{"compound": "FePd3Cu", "space_group": "Cmcm, no. 63", "system": "(100) surface plane, 7.8-Å-thick slab", "method": "LDA", "electron work function [eV]": 5.04}
{"compound": "Mg4CuZn", "space_group": "I422, no. 97", "system": "(100) surface plane, 9.8-Å-thick slab", "method": "r2SCAN", "mean distance to the closest neighbouring atom [angstrom]": 2.674, "z_max − z_min of the slab's atomic positions [angstrom]": 8.517, "minimum interatomic distance [angstrom]": 2.576}
{"compound": "Sr2CaAs2O8", "space_group": "R-3m, no. 166", "method": "r2SCAN", "bulk elastic modulus [GPa]": 97}
{"compound": "Pt3Cu4", "space_group": "C2/m, no. 12", "method": "PET-OMAD-S (machine-learned potential)", "E_form [eV atom⁻¹]": -0.11}
{"compound": "Cu3SbTe4", "space_group": "I-42m, no. 121", "system": "neutral Cu-on-Sb antisite (CuSb), periodic cell with 40 atoms", "method": "optB88-vdW", "average DOS within approximately ±0.4 eV of the Fermi level [states/eV per atom]": 0.487}
{"compound": "Sc4Ga2CN", "space_group": "P-3m1, no. 164", "system": "neutral N vacancy defect (VN), periodic cell with 32 atoms", "method": "r2SCAN", "average DOS within approximately ±0.4 eV of the Fermi level [states/eV per atom]": 0.445}
{"compound": "SrCuMnTe3", "space_group": "P2_1/m, no. 11", "system": "(001) surface plane, 9.0-Å-thick slab", "method": "r2SCAN", "average DOS within approximately ±0.2 eV of the Fermi level [states/eV per atom]": 0.464, "degree of spin polarisation around EF [%]": 81.03, "maximum atom-resolved spin moment [μ_B]": 4.356}
{"compound": "Cs3RbTl2Cl10", "space_group": "Pmm2, no. 25", "method": "HSE06", "E_form [eV atom⁻¹]": -1.46}
{"compound": "NbWRh2Ni4", "space_group": "Cmmm, no. 65", "method": "HISS", "average DOS within approximately ±0.4 eV of the Fermi level [states/eV per atom]": 0.632, "ΔH_mix relative to WRhNi2 (P4/mmm) and NbRhNi2 (P4/mmm) [meV atom⁻¹]": 12.23}
{"compound": "Ca2AgAl7", "space_group": "C222, no. 21", "system": "Zn-for-Al substitution (ZnAl) (site 4 of 5), 1 in every 21 substituted", "method": "r2SCAN", "remark": "doubtful: it includes the strain energy of another functional's geometry", "substitutional energy [eV]": -0.28}
{"compound": "SrFeN2", "space_group": "P2_1/c, no. 14", "system": "(010) surface plane, 15.3-Å-thick slab", "method": "LDA", "average DOS within approximately ±0.2 eV of the Fermi level [states/eV per atom]": 0.503}
{"compound": "Zn3Ga5", "space_group": "R-3m, no. 166", "system": "Cd-for-Zn substitution (CdZn), 1 in every 12 substituted", "method": "AM05", "average DOS within approximately ±0.4 eV of the Fermi level [states/eV per atom]": 0.374}
{"compound": "MgZn5S4Se2", "space_group": "P3m1, no. 156", "method": "DD-PBE0", "theoretical largest energy gap near the Fermi level [eV]": 2.861, "theoretical E_LUMO − E_HOMO [eV]": 2.861}
{"compound": "La8Sb5Te", "space_group": "I-4, no. 82", "system": "Pb-for-Sb substitution (PbSb) (site 2 of 2), 1 in every 10 substituted", "method": "AM05", "average DOS within approximately ±0.4 eV of the Fermi level [states/eV per atom]": 0.954}
{"compound": "Fe3GaSn2", "space_group": "P6/mmm", "system": "neutral Ga-on-Sn antisite, 36-atom cell", "method": "r2SCAN", "remark": "doubtful", "total spin magnetic moment of the cell [μ_B]": 0.000, "maximum atom-resolved spin moment [μ_B]": 2.498}
{"compound": "BaSr2Zn", "space_group": "P4/mmm, no. 123", "system": "(110) surface plane, 11.2-Å-thick slab", "method": "PBEsol", "surface energy [J/m^2]": 0.44}